First-principles data

Na<sub>4</sub>SnO<sub>3</sub> (Cc) (-2.4% (100) biaxial strain, out-of-plane dimension fixed) was studied in PBEsol+D3(BJ), where its CBM effective mass equals 1.51 m₀.

Within rSCAN, ordered CdS<sub>0.2</sub>Se<sub>0.8</sub> (R3m) is found to have a CBM effective mass of 0.10 m₀.

Sc5InAlN7 (Cm) (-2.4% biaxial strain in the (001) plane, other dimensions held) was studied in r²SCAN, where its CBM effective mass equals 0.42 m₀.

ordered GeS<sub>0.25</sub>Se<sub>0.75</sub> (Pm) (-2.4% (001) biaxial strain, out-of-plane dimension fixed) was studied in rev-vdW-DF2, where its CBM effective mass equals 0.20 m₀.

In experiments on unstrained SiC (4H, P63mc), the electron mass is 0.36 m_e (300 K). 4H-SiC ((0001) biaxial strain, ε = -0.8%) was studied in GGA-PBEsol, where its CBM effective mass equals 0.35 m₀.

Within GGA-PBEsol, Li2TaNbO6 (R3) (+4.5% uniaxial strain along [1-100], other dimensions held) is found to have a CBM effective mass of 0.87 m₀.

BaPbF2Br2 (R-3m) was studied in GGA-PBE, where its CBM effective mass equals 0.89 m₀.

Sb<sub>2</sub>S<sub>3</sub> (C2/m) (under uniaxial strain of -3% in the [100] direction) was studied in revPBE+D3(BJ) (remark: doubtful: the k-points may have missed a band edge, or a crossing of bands), where its CBM effective mass equals 0.22 m₀.

Within GGA-PBE, ordered Mg<sub>0.5</sub>Zn<sub>0.5</sub>O (P3m1) ((10-10) biaxial strain, ε = +2%) is found to have a CBM effective mass of 0.24 m₀.

Within LDA (VWN), a nanosheet of ordered PbS<sub>0.5</sub>Se<sub>0.5</sub> (+2% equibiaxial in-plane strain) is found to have a CBM effective mass of 0.16 m₀.

ordered Ba<sub>0.5</sub>Sr<sub>0.5</sub>WO<sub>4</sub> (I-4) was studied in GGA-PBEsol (remark: doubtful), where its CBM effective mass equals 1.92 m₀.

Na3PS2Se2 (Cc) (Cc order) was studied in LAK (remark: doubtful: the cells may differ in a second way, such as a distortion that only some of them made, so their differences needn't come from the stated change), where its CBM effective mass equals 0.59 m₀.

ordered InGa<sub>0.5</sub>Al<sub>0.5</sub>S<sub>3</sub> (Cm) was studied in LDA, where its CBM effective mass equals 0.17 m₀.

WMoS3Te (P3m1) (+2% biaxial strain in the (0001) plane) was studied in PBE+D3(BJ) (remark: doubtful: the gap is so narrow that the bands may be inverted), where its CBM effective mass equals 0.41 m₀.

ordered Al<sub>0.5</sub>Ga<sub>1.5</sub>O<sub>3</sub> (Cm) ((010) biaxial strain, ε = +2%) was studied in TPSS, where its CBM effective mass equals 0.26 m₀.

InAuP<sub>2</sub>O<sub>6</sub> (C2) was studied in PBE+D3(BJ), where its CBM effective mass equals 1.16 m₀.